DFT results

Compound	System	Method	Restoring force F acting on the recoiling Mo atom at 162.98 fs [eV/Å]	Restoring force F acting on the recoiling Mo atom at 209.69 fs [eV/Å]	Restoring force F acting on the recoiling Mo atom at 260.65 fs [eV/Å]
pristine Mo(100) after an uptake of 2.5 S atoms nm⁻²	recoil ejection of Mo from the surface, outward kick perpendicular to the surface on the Mo atom (9 Mo-Mo plus 1 Mo-S surface bonds, 0.98 Å below the top atom), 0.79 nm² supercell at 0 K, one trajectory after 7.046 eV recoil	r²SCAN molecular dynamics	0.47	0.26	0.21